Computed values

We ran transition-state theory on r2SCAN+rVV10 on the reaction C3H4F3S* → C3H3F3 + S* + H* at a full inhibitor layer of CF3C2H4SH (bound by CF3C2H4SH + NH2* → C3H4SF3* + NH3; 3.4 per nm²) on amorphous Si3N4 with 4.3 NH2 and 4.3 NH per nm² (1.16 nm² cell) (remark: this method missed its lab check on layers' densities and losses; its edge-sharing tetrahedra may be unusually reactive; one patch of a glass that a learned potential made; the loss may only thin the layer; the slab has a lower form) and found that its log10 of the net turnover frequency in s⁻¹ at 150 °C, neglecting competing reactions is -9.1, its log10 of the net turnover frequency in s⁻¹ at 250 °C, neglecting competing reactions is -4.9, its log10 of the net turnover frequency in s⁻¹ at 350 °C, neglecting competing reactions is -2.0 and its log10 of the net turnover frequency in s⁻¹ at 450 °C, neglecting competing reactions is 0.1. When the reaction Ge-H* + PH3 → Ge-PH2* + H2 on Si0.5Ge0.5(100)-(2×1):H (1 H per dimer atom) (1.22 nm² cell, gas at 10 Pa) is calculated with transition-state theory on ωB97M-V//r2SCAN+rVV10 (remark: r2SCAN+rVV10 missed its lab check on sticking probabilities; one random arrangement of the alloy; with estimated vibrations), the log10 of the net turnover frequency in s⁻¹ at 150 °C, neglecting competing reactions is -26.2, the log10 of the net turnover frequency in s⁻¹ at 250 °C, neglecting competing reactions is -21.0, the log10 of the net turnover frequency in s⁻¹ at 350 °C, neglecting competing reactions is -17.4 and the log10 of the net turnover frequency in s⁻¹ at 450 °C, neglecting competing reactions is -14.8. When the reaction O-H* + Hf(OtBu)4 → O-Hf(OtBu)3* + tBuOH (Hf(OtBu)4 = tetrakis(tert-butoxo)hafnium) at a full inhibitor layer of aniline (bound by aniline + OH* → C6H6N* + H2O; 4.2 per nm²) on a-HfO2 with an OH site density of 6.7 sites/nm² (1.19 nm² cell, gas at 10 Pa) is calculated with transition-state theory on optB88-vdW//r2SCAN+rVV10 (remark: not checked against measurements; a surface atom is drawn up, over an unknown barrier; an unconfirmed saddle; crowded by its periodic images; one patch of a glass that a learned potential made; the separated products may be too high; with estimated vibrations), the log10 of the net turnover frequency in s⁻¹ at 150 °C, neglecting competing reactions is -18.3, the log10 of the net turnover frequency in s⁻¹ at 250 °C, neglecting competing reactions is -16.3 and the log10 of the net turnover frequency in s⁻¹ at 350 °C, neglecting competing reactions is -15.0. When the reaction MoO2Cl2 → MoOCl2* + O* at a full inhibitor layer of trimethoxy(propyl)silane (bound by Si(nPr)(OMe)3 → SiC6H15O3* + ½ H2; 1.9 per nm²) on clean Ru(0001) (1.57 nm² cell, gas at 10 Pa) is calculated with transition-state theory on optB88-vdW//r2SCAN+rVV10 (remark: not checked against measurements; from a constrained structure, not a true saddle; the adsorbed precursor is ionized, so this holds only at about one per cell; the inhibitors move aside, over an unknown barrier; the product can fall back, so it assumes a further step that takes 1 s; the top may be a constrained point on the way into the layer; with estimated vibrations), the log10 of the net turnover frequency in s⁻¹ at 250 °C, neglecting competing reactions is 4.2, the log10 of the net turnover frequency in s⁻¹ at 400 °C, neglecting competing reactions is 2.7 and the log10 of the net turnover frequency in s⁻¹ at 550 °C, neglecting competing reactions is -0.2. When the reaction Mo(CO)6 → Mo(CO)6* (between the inhibitors) at a full inhibitor layer of pyridine (bound by pyridine → C5H4N* + ½ H2; 4.6 per nm²), less one molecule per cell, on clean Mo(110) (1.54 nm² cell, gas at 10 Pa) is calculated with transition-state theory on rev-vdW-DF2//r2SCAN+rVV10 (remark: not checked against measurements; from a constrained structure, not a true saddle; other bonds change too; the product can fall back, so it assumes a further step that takes 1 s; the top may be a constrained point on the way into the layer; with estimated vibrations), the log10 of the net turnover frequency in s⁻¹ at 150 °C, neglecting competing reactions is -0.4, the log10 of the net turnover frequency in s⁻¹ at 250 °C, neglecting competing reactions is -0.7 and the log10 of the net turnover frequency in s⁻¹ at 350 °C, neglecting competing reactions is -1.9. When the reaction RuCpEt(CO)2 → Ru(C5H5)(CO)2* + Et* (RuCpEt(CO)2 = dicarbonyl(cyclopentadienyl)(ethyl)ruthenium) on OH-terminated a-WO3 (4.1 OH/nm²) as a model for tungsten native oxide (1.46 nm² cell, gas at 10 Pa) is calculated with transition-state theory on r2SCAN+rVV10 (remark: this method missed its lab check on sticking probabilities; from a constrained structure, not a true saddle; one patch of a glass that a learned potential made; the product can fall back, so it assumes a further step that takes 1 s; with estimated vibrations), the log10 of the net turnover frequency in s⁻¹ at 150 °C, neglecting competing reactions is -12.8, the log10 of the net turnover frequency in s⁻¹ at 250 °C, neglecting competing reactions is -13.1, the log10 of the net turnover frequency in s⁻¹ at 350 °C, neglecting competing reactions is -13.2 and the log10 of the net turnover frequency in s⁻¹ at 450 °C, neglecting competing reactions is -13.3. We ran transition-state theory on optB88-vdW//r2SCAN+rVV10 on the reaction Ru(dmpd)2 → C14H21Ru* + H* (by C-H scission, on the surface's metal atoms; Ru(dmpd)2 = bis(2,4-dimethylpentadienyl)ruthenium) on bare cubic TaN(100), distorted (1.54 nm² cell, gas at 10 Pa) (remark: r2SCAN+rVV10 missed its lab check on sticking probabilities; includes a rearrangement of the surface; its electronic state is in doubt; other bonds change too; the adsorbed molecule has a nearly broken bond; the ideal slab's distortion is peculiar to this cell) and found that its log10 of the net turnover frequency in s⁻¹ at 150 °C, neglecting competing reactions is 4.2, its log10 of the net turnover frequency in s⁻¹ at 250 °C, neglecting competing reactions is 4.1, its log10 of the net turnover frequency in s⁻¹ at 350 °C, neglecting competing reactions is 4.1 and its log10 of the net turnover frequency in s⁻¹ at 450 °C, neglecting competing reactions is 4.1. We ran transition-state theory on HSE06-D3(BJ)//r2SCAN+rVV10 on the reaction Mo(MeCp)(CO)2(NO) → Mo(MeCp)(CO)(NO)* + CO (Mo(MeCp)(CO)2(NO) = dicarbonyl(methylcyclopentadienyl)(nitrosyl)molybdenum) on H/Si(100)-(2×1) at one H per dimer atom (1.18 nm² cell, gas at 10 Pa) (remark: r2SCAN+rVV10 missed its lab check on sticking probabilities) and found that its log10 of the net turnover frequency in s⁻¹ at 150 °C, neglecting competing reactions is -11.3, its log10 of the net turnover frequency in s⁻¹ at 250 °C, neglecting competing reactions is -9.4, its log10 of the net turnover frequency in s⁻¹ at 350 °C, neglecting competing reactions is -8.0 and its log10 of the net turnover frequency in s⁻¹ at 450 °C, neglecting competing reactions is -7.0.